{"formula": "a free-standing (100) film of 6 cation layers cut from antipolar orthorhombic (Pbca) Hf0.5Zr0.5O2", "case": "indexed on a 10.0 × 5.2 × 5.1 Å cell, Hf and Zr in alternate planes, with 2 × (O replaced by 2 F) on each face per 27 Å² cell", "xc": "r²SCAN+rVV10", "remark": "not checked against measurements; the k-mesh can miss a band edge", "χ (bulk CBM, two-surface average) [eV]": 3.50}
{"formula": "freestanding HfO2 membrane with (112) faces and 8 cation layers, derived from the tetragonal P42/nmc polymorph", "case": "planes indexed in a 3.6 × 3.6 × 5.2 Å lattice, strained by +1.5% along both in-plane axes, bare surfaces", "xc": "HSE06 on r²SCAN+rVV10 geometries", "remark": "not checked against measurements; it may have no barrier to the lower form; only metastable; the k-mesh can miss a band edge", "bulk-based electron affinity of the surface with the higher vacuum level [eV]": 1.60, "χ (bulk CBM, lower-E_vac side) [eV]": 0.76}